Simulation summary

formula	symmetry	system	method	result
Ta₆HfMg₃O₂₀	Cmmm	-	HSE06	V/N 11.5 Å³ per atom
NbSr₂O₄	I4/mmm	(0 0 1) facet	r2SCAN+rVV10	E_vac − E_F 2.36 eV
Cs₂GeCl₄	C2/m	-	r2SCAN+rVV10	bulk modulus K 15 GPa
TiAl3-type Pd₃Ta	-	-	r2SCAN	shear modulus 92 GPa; tensile modulus 245 GPa
AlGaBeO₄	Pnma	-	r2SCAN	bulk modulus K 228 GPa
Zr₃ScSi₄Te₄	P4mm	-	r2SCAN+rVV10	calculated VBM–CBM gap 0.00 eV
scheelite-type yttrium orthovanadate	-	(1 1 4) facet	r2SCAN+U	surface energy 1.00 J/m^2
CoNi3Al4	Im-3m	-	r2SCAN	shear modulus 97 GPa; tensile modulus 246 GPa
TiGa₂KSbO₈	P4₂/m	-	HSE06	calculated E_g (direct) 4.05 eV
MgSi₂B₁₂	Cmc2₁	-	r2SCAN	bulk modulus K 172 GPa
BaGe₃	P6₃/mmc	-	r2SCAN+rVV10	shear modulus 20 GPa; tensile modulus 51 GPa
pyrochlore lanthanum hafnium oxide	Fd3̄m	-	HSEsol	E_f -3.77 eV per atom
CaMo3Se4	P-1	(100) surface	r2SCAN	surface energy 0.49 J/m^2
TiNaS₄	C2/c	-	r2SCAN	net spin moment 0.00 μB/atom
MgHfB₂O₆	R3̄	-	r2SCAN+rVV10	shear modulus 89 GPa; tensile modulus 224 GPa
La4AlBiTe2	P4/mmm	-	r2SCAN	E_f -1.31 eV per atom